Simulation summary

Zn$_6$S$_5$Te (Cm, monoclinic), uniaxially strained by +2% along [100], zero transverse strain | PET-OMAD-S (machine-learned potential) | strain-induced change in total energy: 2.939 meV per atom | uniaxial tensile stress (negative in compression): 2.286 GPa
Sc2GeSiO7 (Cm) | GGA-PBEsol | volume per atom: 12 Å3/atom
NbWSi$_4$ (C2/m, monoclinic), (100) biaxial strain, ε$_∥$ = +2.25%, ε$_⊥$ = 0 | PET-OMat-S (machine-learned potential) | strain-induced change in total energy: 20.23 meV per atom | mean biaxial stress (tension positive): 9.331 GPa
Pb$_4$Ti$_2$Sb$_2$O$_{13}$ (Imm2, orthorhombic), ε$_{biax}$ = +0.75% in the (100) plane | PET-OMat-S (machine-learned potential) | volume per atom: 14 Å3/atom
zinc-blende GaSb (F-43m), on the lattice of GaBi | r2SCAN+D4 | polycrystalline P-wave velocity: 3.768 km s⁻¹ | transverse wave speed c$_T$ in a polycrystalline solid: 2.426 km s⁻¹ | Debye temperature from elastic constants: 250.8 K; vs experiment: unstrained GaSb (F-43m): longitudinal speed of sound 4.26 km/s (298 K), transverse speed of sound 2.52 km/s, Debye temperature 265 K (bulk value)
In$_2$AlSb$_3$ (I$\bar{4}$m2, tetragonal) | GGA-PBEsol | shear modulus (VRH average): 23.17 GPa | polycrystalline Young's modulus (Hill): 59.56 GPa | elastic modulus C$_{11}$: 82.26 GPa | elastic modulus C$_{12}$: 21.36 GPa | elastic modulus C$_{13}$: 35.77 GPa
Ge5Si (Imm2), +0.5% biaxial strain in the (001) plane | SevenNet-0 (machine-learned potential) | volume per atom: 23 Å3/atom
FeAu2F8 (P21/c) | PBE+U | magnetic moment: 0.4 μB per atom